Computed values

FrK2I2Cl (Cm)
functional: TM
remark: doubtful
hole conductivity effective mass (directional harmonic mean): 1.721 m0

Au4BiIn2Sb2Sn3 (I-42m)
functional: GGA-PBEsol
incompressibility: 77 GPa

SrMgZn4 (P6/mmm)
functional: HSE
lowest optical-branch frequency at the BZ center (negative for an imaginary mode): 72.89 cm^-1

Al2CoCuNi (P3m1), +1.5% shear, axes [0001] and [1-100]
functional: PET-OMat-S (machine-learned potential)
strain energy E_s: 0.413 meV/atom
stress in shear: 0.664 GPa